Simulation summary

According to LC-ωPBE-D3(BJ)/SMD//B3LYP-D4, Ge-Ge bond breaking by HF in aqueous germanium etching (cluster model Ge(GeH$_{3}$)(OH)$_{2}$-GeH$_{3}$) (2 extra explicit H2O, [etchant] = 1 M, direct route, no adduct) (remark: this method missed its lab check; the change with temperature is unreliable; ωB97M-V's barriers for Ge and SiGe are far above those from measured etch rates) has a log10 of the pseudo-first-order Eyring rate constant per bond in s⁻¹ at 80 °C and 1 mol/L etchant of -11.8.
At the ωB97X-D3(BJ) level, the gas-phase conversion of WO(OH)Cl3 to WO(OH)2Cl2 via protonolysis by H2O with release of HCl shows a d(W–O) of the new bond in the first product of 1.87 Å, a first-product Mayer bond order for the newly created W–O bond of 1.20, a net atomic charge of W in the first product by Hirshfeld partitioning of 0.79 e, a H-Cl bond length in the second product (bond formed by the reaction) of 1.28 Å and a MBO of the newly formed H–Cl bond in product 2 of 0.99.
According to HISS, the Cd$_{Ga}$–Cd$_{Ga}$ pair in GaN (total magnetic moment 1 μB for q = -1 and 0 μB for q = -2) (remark: the pair isn't bound at some charges; such barriers missed their lab check, and real ones can be far lower) has a classical electron trapping barrier from configuration-coordinate potential energy curves, defect charge -1 before capture of 1.28 eV, a Marcus electron-capture barrier, q = -1 of 1.72 eV and a Marcus hole-capture barrier, q = -2 of 0.60 eV.
At the LAK on r2SCAN geometries level, a Ga atom (bonded to 4 O; 3.74 Å from the defect) at an O vacancy (charge +2; the missing O was bonded to 2 In and 1 Ga; nearest metals Ga at 2.1 Å, In at 2.4 Å, In at 2.4 Å, In at 3.5 Å and Ga at 3.7 Å) in amorphous 3:2:1 indium-gallium-zinc oxide (remark: such values missed their lab check; a learned potential made the glass) shows a ⁷¹Ga quadrupole coupling C_Q (eQV_zz/h) of 4.7 MHz.
According to r2SCAN+rVV10, W(NtBu)2(NMe2)2 adsorbed on bare Ta(110) (molecular adsorption, coverage 0.81 nm⁻²) (remark: at best metastable, as a reacted form is lower in r2SCAN+rVV10) has a d$_{min}$(W_ads-Ta_surf) of 2.69 Å, a d$_{min}$(N_ads-Ta_surf) of 2.00 Å, a largest change in d(W–N) from the free to the adsorbed molecule of 0.286 Å, a largest change in d(C–N) from the free to the adsorbed molecule of 0.051 Å and a largest change in d(C–H) from the free to the adsorbed molecule of 0.013 Å.
According to RPBE ΔSCF on r2SCAN+rVV10 geometries, a C atom (bonded to H, 2 C and Ru; one of 7 alike) of intact adsorbed Ru(EtCp)2 on Ir(111) surface with a 1/4 ML (2×2) oxygen overlayer in fcc hollow sites (surface coverage 0.98 nm⁻²) (remark: not checked against measurements; partly dissociated, with a bond stretched by over 18%; the hole is probably overscreened in this small cell) has a core-level C 1s binding-energy shift (relative to C bonded to H, 2 C and Ru in gaseous Ru(EtCp)2, a mean over 7 such atoms, after adding the adsorbate-free surface's work function) of 0.79 eV.
According to RPBE on r2SCAN geometries, the Nb$_{Mo}$ defect in MoP [P$\bar{6}$m2] (remark: not checked against measurements) has a heat of solution of niobium (references: bulk Nb and bulk Mo) of -0.58 eV.
According to PBEsol on rescaled r2SCAN geometries, a free-standing 1.42 nm thick (001) film of Os2Al3 [I4/mmm] (10 atomic layers, both faces Al-terminated and cut 1.26 Å above the next Os layer) (remark: this method missed its lab check on elements' work functions) has a work function Φ of 3.30 eV.
At the HSE06-D3(BJ)//r2SCAN+rVV10 level, the etch step (*N)SiF3 + HF(g) + NH3(g) → *NH + NH3(g) + SiF4(g) (HF breaking the last Si-N back bond, with NH3 as the proton's relay; once the site has reacted with 2 HF) on β-Si$_{3}$N$_{4}$(0001) at surface densities of 6.0 F nm⁻² and 6.0 NH nm⁻² (1.50 nm² surface cell) (remark: one edge is a state of the slab's back) shows a calculated gap between the highest occupied and lowest unoccupied levels of the thin slab before reaction, including surface states of 4.99 eV, a highest occupied level of the slab relative to the vacuum level before reaction of -7.04 eV, an E$_{LUMO}$ (slab, before reaction, vs. vacuum) of -2.06 eV, a calculated E$_{LUMO}$ − E$_{HOMO}$ of the reacted thin slab (surface states counted, any gas product removed) of 4.99 eV, a position of the slab's highest occupied electronic level after the step and loss of any gaseous product (vacuum level set to zero) of -6.74 eV and an E$_{LUMO}$ − E$_{vac}$ of the slab (after the step, any gaseous product desorbed) of -1.74 eV.
At the HSE06 level, the F$_{O}$–La$_{Zr}$ pair in monoclinic ZrO$_{2}$ (charge +1, spin 1/2, on the O site with 3 Zr at a mean 2.09 Å, about C1 symmetry, nucleus: F with 2 Zr at 2.10 to 2.25 Å and 1 La at 2.32 Å, part of the defect, 3.11 Å from the atom with the most spin) (remark: a lower, rearranged state exists) shows a N↑ − N↓ in the atom's Voronoi cell of 0.000 electrons.
At the LAK on r2SCAN geometries level, a Ga atom (bonded to 5 O; 3.71 Å from the defect) at interstitial H (charge -1; as a hydroxyl; nearest metals Ga at 2.3 Å, Ga at 2.5 Å, Ga at 2.6 Å, Ga at 2.7 Å and Ga at 2.7 Å) in amorphous ternary oxide containing indium and gallium in a mole ratio of 1 to 5 (remark: such values missed their lab check; a learned potential made the glass; metals trap two of the electrons, and in HSE06 such forms are almost never as stable as charge +1; includes a lasting rearrangement of the glass) shows a ⁷¹Ga quadrupole coupling C_Q (eQV_zz/h) of 9.5 MHz.
At the PBEsol level, BAs [F$\bar{4}$3m] (under [110] uniaxial compressive stress) shows a compressive true stress σ$_{true}$ at 12% compressive strain of 50.3 GPa, a compressive true stress σ$_{true}$ at 14% compressive strain of 59.2 GPa, a compressive true stress σ$_{true}$ at 16% compressive strain of 67.3 GPa, a compressive true stress σ$_{true}$ at 18% compressive strain of 68.9 GPa, a compressive true stress σ$_{true}$ at 20% compressive strain of 67.7 GPa and a compressive true stress σ$_{true}$ at 22% compressive strain of 47.2 GPa.
According to rev-vdW-DF2, the reaction HI* + O* → OH* + I* on Al/Cu-terminated θ-CuAl2(101) (remark: not checked against measurements) has a reaction energy E$_{rxn}$, non-interacting separate adsorbates of -0.97 eV.
According to rev-vdW-DF2//r2SCAN+rVV10, the reaction O-H* + InCl3 → O-InCl2* + HCl (first ligand exchange) on hydroxylated wurtzite ZnO(0001), with 5.6 bridging OH per nm² (1.08 nm² supercell) (remark: not checked against measurements; the polar slab has an unscreened field) has an E$_{rxn}$ (non-interacting reactants to non-interacting products) of -0.83 eV, a relative energy of the adsorbed product state before desorption (separated reactants = 0) of -1.27 eV and a ΔE$_{des}$ (gaseous product) of 0.43 eV.
At the HSE06 level, an As atom (bonded to 1 Al at 2.42 Å, 1 Ga at 2.45 Å and 1 In at 2.62 Å; 4.9 Å from the defect's centre; 0.7 Å into the In0.5Ga0.5As from the interface) at an O vacancy (charge 0; 1.0 Å into the amorphous Al2O3 from the interface) in a stack of Al$_{2}$O$_{3}$-covered, arsenic-terminated In$_{0.5}$Ga$_{0.5}$As(001) (remark: one small model of the interface; the alloy is an ordered stand-in; includes a wider rearrangement of the stack) shows an IAO-derived net atomic charge q(As) in the ground state of -0.34 e.
At the PBEsol level, Pb-doped rutile TiO$_{2}$ with 1 Pb replacing Ti and 2 interstitial H per 16 formula units (stress-free P1 cell, most stable atomic arrangement found, axes from the ideal rutile unit cell (a ≤ b)) (remark: not checked against measurements; the rutile cell can't hold a distortion that may lower it; the cell is polar, so this may be a frozen ferroelectric's response; undoped rutile TiO2 comes out much too soft; includes local shifts around the defects) shows an ionic polarisation using formal charges of 7.8 μC/cm2.